Simulation summary

Calculations on the gas-phase dissociative ionization e⁻ + C5F12 → n-C3F7⁺ + C2F5 + 2 e⁻ (parent molecule: perfluoropentane) with PBE0-D3(BJ)//ωB97X-D3(BJ) yield a thermochemical threshold E_th(0 K) of 12.53 eV.

With rev-vdW-DF2, we obtain for the bond-breaking step that turns adsorbed AlH2F into adsorbed AlHF plus hydrogen adatom on Al/Rh-terminated RhAl(110) a d_TS(Al-H), breaking bond of 2.39 Å, a magnitude of the imaginary vibrational wavenumber at the saddle point, slab kept rigid of 309 1/cm, a total net Bader charge of the adsorbed species in the TS geometry of 0.69 e and a zero-point energy correction to the forward activation energy of -0.03 eV.

With HSE06 (partly with r2SCAN force constants) + T-matrix and Boltzmann transport, we obtain for As on O's site in α-Al2O3 [R-3c] (charge -1, no free-carrier scattering, 1e20 defects/cm³) (remark: the same calculation in r2SCAN missed its lab check on dopants that give free carriers; the defect's scattering is probably a little low) a mean phonon-defect scattering rate at 2 THz (force-constant perturbation only) of 3.0 ns⁻¹, a mean phonon-defect scattering rate at 3 THz (force-constant perturbation only) of 21 ns⁻¹, a mean phonon-defect scattering rate at 4 THz (force-constant perturbation only) of 160 ns⁻¹, a mean phonon-defect scattering rate at 6 THz (force-constant perturbation only) of 270 ns⁻¹, a mean phonon-defect scattering rate at 8 THz (force-constant perturbation only) of 230 ns⁻¹ and a mean phonon-defect scattering rate at 12 THz (force-constant perturbation only) of 250 ns⁻¹.

Calculations on a Ga atom (bonded to 4 O; to 5 O without the defect; 3.73 Å from the defect) at interstitial H (charge -1; as H on metal; nearest metals Ga at 1.6 Å, Ga at 2.4 Å, Zn at 2.5 Å, Zn at 3.0 Å and In at 3.5 Å) in a-InGaZnO (In:Ga:Zn = 2:2:1) with r2SCAN (remark: not checked against measurements; a learned potential made the glass; usually not the lowest form at this charge; includes a lasting rearrangement of the glass; without the cell's charged background, about 0.2 eV higher per unit of positive charge; with the core hole its sign may differ) yield an initial-state Ga 1s binding energy relative to the average for gallium in the defect-free film of -0.40 eV and an initial-state Ga 1s core-level shift (CLS) from the same atom's binding energy in the pristine structure of -0.21 eV.

Calculations on Mn at the coincidence boundary between Ru (0001) and WC-prototype TaN (0001) terminated by Ta (solute coverage 1 atom per 1.01 nm², 16:13 coincidence cell, 13.9° rotation, TaN strained 2.2% and 2.2%) with RPBE (remark: the same calculation in r2SCAN missed its lab check; an idealized interface, with no sites tried inside the TaN; the conductor would break within itself first) yield a ΔW_sep per solute atom (Rice-Wang), solute on the Ru fracture surface, negative for embrittlement of -0.31 eV.

Calculations on interstitial C in YAG (Y3Al5O12) [Ia-3d] with r2SCAN (remark: this charge state isn't settled) yield a closest carbon–oxygen distance, charge state 0 of 1.31 Å.

With scalar-relativistic r2SCAN, we obtain for an isolated pair of neutral Ti and Nb atoms (lowest electronic state found, spin-unrestricted) a ⟨S**2⟩ at r = 0.6 Å of 0.75, a ⟨S**2⟩ at r = 0.7 Å of 0.75, a ⟨S**2⟩ at r = 0.8 Å of 0.76, a ⟨S**2⟩ at r = 0.9 Å of 0.76, a ⟨S**2⟩ at r = 1 Å of 0.75 and a ⟨S**2⟩ at r = 1.1 Å of 0.75.

With detailed balance with unit sticking on RPBE//rev-vdW-DF2, we obtain for MoOI2* on Mo(110) (remark: the same calculation in rev-vdW-DF2 missed its lab check on binding energies; some starts fell apart, so it may be short-lived) a log10 of the rate constant for desorption in s⁻¹ at 200 °C of -24.6, a log10 of the rate constant for desorption in s⁻¹ at 300 °C of -17.0 and a log10 of the rate constant for desorption in s⁻¹ at 400 °C of -11.7.

Calculations on HfO2:Ca (Pca2₁, 3.12% cation-site substitution, 1.56% of O sites vacant for charge balance) (uniform cation-plane-crossing switching path through Pbcm (oxygen crosses), (111) film, ε_biax = 0%, one quasirandom Hf31CaO63 cell) with HSE06 on r2SCAN+rVV10 geometries yield a theoretical band-gap energy (at the transition state) of 4.97 eV.

With PBE0-D3(BJ)//ωB97X-D3(BJ), we obtain for gaseous Fe(C2H4)(CO)3 (name: tricarbonyl(ethylene)iron) (remark: not checked against measurements; a ground state's spin is unsure) a vertical IE of 7.51 eV, an adiabatic ionisation potential (AIP) of 6.92 eV, an E(neutral) − E(anion) with both at the neutral equilibrium geometry of 1.32 eV and an adiabatic electron affinity of 1.98 eV.

Calculations on the gas-phase dissociative electron attachment e⁻ + MoCl2(OH) → MoCl(OH)⁻ + Cl with PBE0-D3(BJ)//ωB97X-D3(BJ) (remark: not checked against measurements) yield a thermochemical threshold E_th(0 K) of 2.67 eV.

With ωB97X-D3(BJ), we obtain for gaseous SiH3(hmds) (name: (bis(trimethylsilyl)amino)silane) a Hirshfeld charge on the central silicon of 0.34 e, a net Hirshfeld charge on each monatomic H ligand of the central Si of -0.08 e and a Hirshfeld charge on the bis(trimethylsilyl)amido ligand of -0.10 e.

With scalar-relativistic PBE0, we obtain for an isolated pair of neutral Cr and Ba atoms (lowest electronic state found, relative to the separate atoms) (remark: not checked against measurements) an interaction potential at an internuclear distance of 2.2 Å of 1.293 eV, an interaction potential at an internuclear distance of 2.4 Å of 0.625 eV, an interaction potential at an internuclear distance of 2.6 Å of 0.225 eV and an interaction potential at an internuclear distance of 2.8 Å of -0.206 eV.

With scalar-relativistic Hartree-Fock, we obtain for an isolated neutral F–As atom pair (lowest-energy electronic solution found, vs. two non-interacting atoms) (remark: not checked against measurements) an interaction potential at an internuclear distance of 1 Å of 39.56 eV, an interaction potential at an internuclear distance of 1.1 Å of 20.85 eV, an interaction potential at an internuclear distance of 1.2 Å of 10.06 eV, an interaction potential at an internuclear distance of 1.3 Å of 3.948 eV, an interaction potential at an internuclear distance of 1.4 Å of 0.573 eV and an interaction potential at an internuclear distance of 1.5 Å of -1.185 eV.

Calculations on hydrogen interstitial (H_i) in a-In-Ga-Zn-O with In:Ga:Zn = 1:1:4 (defect charge -1, hydroxyl bridging Zn and In via its O, with bonds of 2.06 and 2.12 Å respectively, H to next O 2.39 Å) with r2SCAN (remark: a learned potential made the glass; this method's wavenumbers just missed their lab check) yield a harmonic O–H stretch wavenumber of 3574 1/cm, an O–H distance of 0.971 Å and a Bader charge of the hydrogen atom of 0.54 e.

With rev-vdW-DF2, we obtain for an adlayer of dmap on Si-terminated NiSi2(111) (1.15 nm² cell, dmap: 1-dimethylamino-2-propoxide) (remark: not checked against measurements) a mean energy of formation per adspecies at a surface density of 0.9 nm⁻², relative to CH4, H2O, NH3 and H2 gases of 2.63 eV, a mean energy of formation per adspecies at a surface density of 1.7 nm⁻², relative to CH4, H2O, NH3 and H2 gases of 2.64 eV, a mean energy of formation per adspecies at a surface density of 2.6 nm⁻², relative to CH4, H2O, NH3 and H2 gases of 2.79 eV, a mean energy of formation per adspecies at a surface density of 3.5 nm⁻², relative to CH4, H2O, NH3 and H2 gases of 3.12 eV, a mean energy of formation per adspecies at a surface density of 4.3 nm⁻², relative to CH4, H2O, NH3 and H2 gases of 3.43 eV and a mean energy of formation per adspecies at a surface density of 5.2 nm⁻², relative to CH4, H2O, NH3 and H2 gases of 3.80 eV.

Calculations on ZnO, layered hexagonal, buckling suppressed by constraint, cation-site dopants Li (16.7%) and B (16.7%) (cell and ions relaxed to zero stress, single Zn32Li8B8O48 SQS cell) with HSE06 on r2SCAN+rVV10 geometries (remark: not checked against measurements) yield an energy relative to the wurtzite-type (B4) structure of 147.0 meV per formula unit.

With RPBE//rev-vdW-DF2, we obtain for the reaction Ru(EtCp)* → Ru(cyclo[C(CHCH3)CHCHCHCH])* + H* on Ru/Si-terminated CsCl-type RuSi(110) an intrinsic activation energy of the surface step, from the adsorbed reactant of 1.28 eV.

Calculations on gaseous SiCl3(Me-amd) (name: trichloro(N,N'-dimethylacetamidinato)silane) with r2SCAN-D4//ωB97X-D3(BJ) (remark: not checked against measurements) yield a vertical IE of 8.59 eV, an adiabatic ionisation potential (AIP) of 8.21 eV, an adiabatic electron affinity of 0.44 eV and a VDE (anion) of 1.76 eV.

Calculations on Cu substituting for Al at the Σ5 (310)[001] symmetric tilt grain boundary in CsCl-type RuAl (one solute atom per 0.84 nm²) with PBEsol (remark: not checked against measurements) yield an effect of solute on work of separation, per solute atom, Rice-Wang (positive = cohesion-enhancing, negative = embrittling), ground-state solute site on either fracture surface of 0.28 eV.

With optB86b-vdW on r2SCAN geometries, we obtain for vacancy-mediated tungsten diffusion in N3 Nb4 [I4/mmm, #139] (replacing niobium, paired with a vacancy on the Nb sublattice, rich limits from elemental solids or vacancy formation energy falling to zero, secondary compounds ignored) (remark: the same calculation in r2SCAN missed its lab check; diffusion in real samples may be far faster) an activation energy for diffusion including vacancy formation in the niobium-rich limit of 5.57 eV and an activation energy for diffusion including vacancy formation in the nitrogen-rich limit of 3.56 eV.

Calculations on Co replacing Al at the coincidence heterointerface of CoAl(110) and the Si-terminated (111) face of 3C-SiC (Γ = 1/0.90 nm⁻² (antisite atoms), 8:11 surface-cell registry, azimuthal rotation 12.4°, SiC strained 3.1% and -3.3%) with r2SCAN (remark: not checked against measurements; an idealized interface, with no sites tried inside the SiC; the host has moments that may be an artifact; the interface was relaxed in a higher electronic state) yield a lowest segregation energy, referenced to a substitutional site in bulk CoAl (negative values favour segregation) of -0.90 eV.

Calculations on the reaction HfCp(NMe2)3 → C11H22HfN3* + H* (by C-H scission; HfCp(NMe2)3 = (cyclopentadienyl)tris(dimethylamido)hafnium) at a full inhibitor layer of iodoethane (bound by EtI → C2H5* + I*; 2.7 per nm²) on clean Cu(111) surface (A = 1.48 nm² per cell) with optB88-vdW//r2SCAN+rVV10 (remark: not checked against measurements; an unconfirmed saddle; the inhibitors move aside, over an unknown barrier) yield an E_TS − E(separated reactants) of -0.06 eV, an activation barrier from the adsorbed state of 0.90 eV and an E_TS(inhibited) − E_TS(uninhibited), each at its best site of 0.48 eV.

Calculations on the reaction TiCpCl* → Ti(Cp)* + Cl* on Si-terminated C49-TiSi2(021) (axes a < c < b) with RPBE//rev-vdW-DF2 (remark: this method puts whole depositions too far uphill; the surface itself rearranges) yield a reaction energy for separately adsorbed reactants and products of -0.49 eV.